| crystal | space group | system | theory | result |
|---|---|---|---|---|
| orthorhombic O4TiZr(110) slab | Pmc2_1, #26 | 7.1 Å thick | DFT (PBEsol) | mean nearest-neighbour distance 1.869 angstrom; film thickness (nucleus to nucleus) 5.850 angstrom; smallest interatomic separation 1.782 angstrom |
| TaW | - | (100) film, ~10 Å thick, outermost Ta replaced by Ti | DFT (PBEsol) | mean nearest-neighbour distance 2.690 angstrom; distance between the outermost atomic planes 7.867 angstrom; dNN between a substituted site and the rest of the film 2.709 angstrom |
| monoclinic AlN5Sc4(100) slab | C2/m, #12 | 4.5 Å thick | DFT (PBE) | mean nearest-neighbour distance 1.970 angstrom; film thickness (nucleus to nucleus) 3.001 angstrom; smallest interatomic separation 1.894 angstrom |
| hcp Rh(0001) slab | P6_3/mmc, #194 | 13.2 Å thick | DFT (PBE) | mean nearest-neighbour distance 2.684 angstrom; film thickness (nucleus to nucleus) 10.91 angstrom; smallest interatomic separation 2.677 angstrom |
| rhombohedral BiGeSbTe4 | R3m, #160 | sheet, 2 monolayers | rev-vdW-DF2 | mean nearest-neighbour distance 3.007 angstrom; distance between the outermost atomic planes 25.11 angstrom; average layer spacing d_avg 13.95 angstrom |
| SnSiO4 | Cmmm | (010) surface, 13.0 Å film | DFT (PBE) | mean nearest-neighbour distance 1.863 angstrom; film thickness (nucleus to nucleus) 12.23 angstrom; smallest interatomic separation 1.758 angstrom |
| A-type La2O3(001) slab | - | 12.1 Å thick | DFT (PBEsol) | mean nearest-neighbour distance 2.413 angstrom; film thickness (nucleus to nucleus) 10.22 angstrom; smallest interatomic separation 2.336 angstrom |
| bcc Ta(110) slab | - | 16.3 Å thick | DFT (PBEsol) | mean nearest-neighbour distance 2.798 angstrom; film thickness (nucleus to nucleus) 13.74 angstrom; smallest interatomic separation 2.763 angstrom |
| SrZrGaSb | Amm2 | (010) surface, 4.2 Å film | DFT (PBE) | mean nearest-neighbour distance 2.874 angstrom; film thickness (nucleus to nucleus) 3.655 angstrom; smallest interatomic separation 2.657 angstrom |
| monoclinic Bi2Ni(001) slab | C2/m, #12 | 5.5 Å thick | DFT (PBE) | mean nearest-neighbour distance 2.645 angstrom; film thickness (nucleus to nucleus) 3.329 angstrom; smallest interatomic separation 2.552 angstrom |
| orthorhombic O3TlV(010) slab | Pbcm, #57 | 11.0 Å thick | DFT (PBEsol) | mean nearest-neighbour distance 1.876 angstrom; film thickness (nucleus to nucleus) 10.29 angstrom; smallest interatomic separation 1.607 angstrom |
| C16 Zr2Ni | I4/mcm | (101) surface, 10.2 Å film | DFT (PBE) | mean nearest-neighbour distance 2.641 angstrom; film thickness (nucleus to nucleus) 8.664 angstrom; smallest interatomic separation 2.544 angstrom |